Formula; System; Functional; Remark; Zirconium 3d5/2 core-electron binding energy shift (ΔCEBE) from the same level in the substrate [eV]
hydroxylated (-111) surface of monoclinic ZrO2 with 4.5 bridging OH groups per nm²; "surface Zr atom (bonded to 6 O, and to N of the adsorbate; 1.5 Å below the adsorbate-free surface's top heavy atom; one of 2 alike) beside the adsorbed product of the step O-H* + Zr(NEtMe)4 → O-Zr(NEtMe)3* + HNEtMe, 0.75 nm⁻² coverage"; PBEsol ΔSCF on r2SCAN+rVV10 geometries; "its lab check passed, but had no case like this; the product may have lower forms; less sure for a transition metal in a compound"; -0.04